DFT results

Q: What does DFT-r2SCAN give for the Σ13 (431)[-111] symmetric tilt grain boundary in bcc W?
A: The minimum W–W separation is 2.54 Å.